First-principles data

[SevenNet-l3i5 (machine-learned potential)] antiperovskite InLa3O, +0.75% strain applied along the [110] axis: frequency of the lowest Γ-point optical mode (negative values denote imaginary frequencies) = 28.56 cm⁻¹
[AK13] Ba2FeTaO6 (space group Fm-3m) (remark: not the ground state): highest spin moment of any atom = 4.128 μB
[DFT-HSE06] SnPt3Ca2 (space group R-3m): computed energy gap = 0.00 eV
[DFT-PBEsol] AlLa2Si (space group Pmc2_1): Debye characteristic temperature from elastic data = 269.4 K
[DFT-r2SCAN] Ni3Sn-type SnMn3 (remark: without LO-TO splitting): ω_max(Γ) = 229 cm⁻¹
[DFT-r2SCAN] MgSrBaAs2 (space group Cmc2_1), external pressure of 1.5 GPa: computed energy gap = 1.23 eV
[DFT-r2SCAN] GaIn2N2As (space group P3m1): length of lattice vector a = 3.681 Å, lattice constant c = 9.080 Å, theoretical density = 6.271 g/cm³, average nearest-neighbor distance ⟨dNN⟩ = 2.133 Å
[DFT-PBEsol] Cu4GaAl3 (space group P4/mmm): frequency of the lowest Γ-point optical mode (negative values denote imaginary frequencies) = -95.30 cm⁻¹
[rVV10] RhAuF4 (space group Cmmm): volume per atom = 15.6 Å3/atom
[HISS] Zn2Ir4NbHf (space group P4/mmm): DOS near EF (about ±0.2 eV) = 0.213 states/eV per atom
[r2SCAN+SOC] Zr4N4At3Br (space group Fmm2): computed direct band gap = 0.726 eV
[DFT-HSE06] PdSrSi3 (space group I4mm) (remark: without LO-TO splitting): ω_max(Γ) = 366 cm⁻¹
[DFT-r2SCAN] CoAuO2 (space group R-3m): G_VRH = 74.55 GPa, Hill Young's modulus EH = 200.4 GPa, second-order elastic constant C11 = 333.8 GPa, second-order elastic constant C12 = 123.2 GPa, second-order elastic constant C13 = 145.2 GPa
[GAM] CdPb3Te2S2 (space group Pmmm) (remark: doubtful): effective mass of electrons = 0.33 m₀
[DFT (LDA)] Ti2SSe3 (space group P-3m1): volume per atom = 19.3 Å3/atom
[r2SCAN+SOC] Pd2Ge (space group I4/mmm): volume per atom = 16.4 Å3/atom
[DFT-r2SCAN] Cu2AuAgCa2Si4 (space group C222): computed energy gap = 0.00 eV
[MACE-MPA-0 (machine-learned potential)] IrTi3TaHf (space group R3m): maximum phonon frequency at Γ (simulation cell) = 218.7 cm⁻¹, enthalpy of mixing ΔH_mix from the R-3m end members Ta2Ti3Ir and Hf2Ti3Ir = -5.709 meV atom⁻¹
[PET-OMat-S+D3(BJ) (machine-learned potential)] BCl3 (space group P6_3/m), external pressure of 4 GPa (remark: without LO-TO splitting): ω_max(Γ) = 933 cm⁻¹
[DFT-PBEsol] B4As3P (space group Cm): polycrystalline longitudinal elastic wave velocity vl = 8.344 km s⁻¹, transverse wave speed cT in a polycrystalline solid = 5.369 km s⁻¹, Debye characteristic temperature from elastic data = 744.9 K
[PET-OMat-S (machine-learned potential)] B4P2AsSb (space group P3m1): bulk elastic modulus = 130 GPa
[HSE06+BSE] TlPF6 (space group R-3m), +1.6% biaxial strain in the (0001) plane: ground-state direct-exciton binding energy = 1.560 eV, photon energy of the first optically allowed exciton resonance = 6.083 eV, real part of the complex refractive index at 589 nm with excitonic effects = 1.641
[DFT-HSE06] B19 VPt (space group Pmma), +1.6% uniaxial strain along [010], other dimensions held (remark: without LO-TO splitting): ω_max(Γ) = 235 cm⁻¹
[rev-vdW-DF2] AlZnSr2 (space group R3m): DOS near EF (about ±0.2 eV) = 1.006 states/eV per atom, mean Fermi speed = 3.262 10⁵ m/s
[DFT-HSE06] LuYO2H2 (space group P-4m2): computed direct band gap = 5.260 eV, harmonic mean of the directional hole effective masses = 1.483 m₀
[DFT-HSE06] Ga4AsP3 (space group Cm) (remark: doubtful: it includes the strain energy of another functional's geometry): enthalpy of mixing ΔH_mix from the P63mc end members GaAs and GaP = 6.743 meV atom⁻¹
[SG4] PdCaO3 (space group P6_322): second-order elastic constant C33 = 298.9 GPa, second-order elastic constant C44 = 48.26 GPa, Poisson's ratio (Hill) = 0.308, polycrystalline longitudinal elastic wave velocity vl = 5.859 km s⁻¹, transverse wave speed cT in a polycrystalline solid = 3.086 km s⁻¹, Debye characteristic temperature from elastic data = 432.1 K
[LC-ωPBE] Y2La2O4TeSe (space group Amm2), (001)-plane biaxial strain: -2%: computed energy gap = 7.40 eV
[WC] CsIrSe2 (space group P63/mmc): harmonic mean of the directional hole effective masses = 0.733 m₀
[r2SCAN-L] SrCuP (space group P63/mmc), on the lattice of BaCuP: DOS near EF (about ±0.2 eV) = 0.118 states/eV per atom
[rev-vdW-DF2] Al2GaInSb4 (space group Pmm2): harmonic mean of the directional hole effective masses = 0.085 m₀
[DFT-PBEsol] SnGaMn (space group I4mm), (001)-plane biaxial strain: +1%: DOS near EF (about ±0.4 eV) = 0.657 states/eV per atom, maximum phonon frequency at Γ (simulation cell) = 209.3 cm⁻¹, highest spin moment of any atom = 2.636 μB, E(ε) − E(0) = 1.323 meV atom⁻¹, average in-plane stress (tensile positive) = 1.271 GPa